- Mg2Zn3O5 (space group Cm), on the lattice of Cd2Zn3O5: HSE06 hybrid DFT ⟨d_NN⟩ 2.054 angstrom, mean distance between the magnesium site and the 4 closest atoms 2.057 angstrom
- CdBeSSe (space group Cm): DFT (PBEsol) lowest zone-centre optic mode frequency (negative when imaginary) 30.97 1/cm, mean high-frequency relative permittivity 6.595, directionally averaged long-wavelength refractive index 2.568